First-principles data

With GGA-PBEsol, we obtain for diffusion of the pair of substitutional Ge and a vacancy on Si sites along the Σ5 (310)[001] symmetric tilt grain boundary in diamond-cubic Si (Q = 0) (remark: not checked against measurements; not relaxed in its magnetic state) an E(segregated defect) − E(same defect in bulk Si) of -1.37 eV.